Simulation summary

[DFT (r2SCAN)] AgAl₂Zn₂ in R3̄m, rhombohedral: L* (CIELAB colour) = 93, CIELAB a* = 1, CIELAB yellow-blue coordinate b* = 0.00, C*ab = 1
[DFT (r2SCAN)] FeRuV in P3̄m1, trigonal: shortest V–Ru distance = 2.49 angstrom, distance between nearest iron atoms = 2.53 angstrom
[DFT (r2SCAN)] Ba4SnP in P4/mmm: compression modulus = 26 GPa
[r2SCAN+rVV10] Na4UPu3Se8 in R-3m: V/N = 26 Å^3/atom
[r2SCAN+U] Mn12O5F19 in P1: shortest Mn–O distance = 1.87 angstrom, shortest Mn–F distance = 1.93 angstrom
[r2SCAN+rVV10] RbKNaCl3 in P21/m: energy separation ΔE to the next valence band = 0.00 eV
[r2SCAN+rVV10] ordered Ba₀.₂₅Sr₀.₇₅Te in Pm3̄m, cubic: ΔEf = -2.0 eV per atom
[hybrid DFT (HSE06)] CsNa5Se3 in Cmcm: theoretical minimum vertical gap between the valence and conduction bands = 2.90 eV, theoretical band gap including spin-orbit coupling = 2.82 eV
[r2SCAN+U] FeTi(PO4)2 in P21/m: average spin moment per Fe atom including induced moments = 4 μB
[r2SCAN shifted to the HSE06 gap + spin-orbit coupling] AlBiO₆Te in P3̄1c, trigonal: refractive index in the long-wavelength limit = 2.10, ε∞ = 4.41, index of refraction n for 589 nm light = 2.17, optical birefringence (λ → ∞) = 0.026, birefringence value (Δn) at λ = 589 nm = 0.034, Abbe number Vd = 19
[DFT (r2SCAN)] RhSrZn₂ in Cmcm, orthorhombic: shortest Rh–Zn distance = 2.55 angstrom, shortest Sr–Rh distance = 3.08 angstrom
[DFT (r2SCAN)] Al₇Au₃Lu in R3̄c, rhombohedral: density of states at the Fermi level with spin-orbit coupling = 0.17 per eV per atom
[DFT (r2SCAN)] O₅OsSr₂ in Pnma, orthorhombic: 5d orbital population per Os atom (occupied states) = 5.1, DOS-weighted average of E − E_VBM over occupied Os 5d states = -5.45 eV, 2p orbital population per O atom (occupied states) = 5.0, DOS-weighted average of E − E_VBM over occupied O 2p states = -3.64 eV
[DFT (r2SCAN)] Fe₂HfSi in Cmcm, orthorhombic: V/N = 14 Å^3/atom
[DFT (r2SCAN)] Ba₂Ga₄GeZn₃ in P4̄m2, tetragonal: 5p orbital population per Ba atom (occupied states) = 5.9, EF-referenced center of mass of the occupied Ba 5p partial DOS = -13.42 eV, 3d orbital population per Zn atom (occupied states) = 10, EF-referenced center of mass of the occupied Zn 3d partial DOS = -7.37 eV, 4s orbital population per Ga atom (occupied states) = 1.5, EF-referenced center of mass of the occupied Ga 4s partial DOS = -5.95 eV
[DFT (r2SCAN)] BaIr₂Zn in R3m, rhombohedral: mean Bader effective charge QB of Ba = 1.31 e, mean Bader effective charge QB of Ir = -0.77 e, mean Bader effective charge QB of Zn = 0.22 e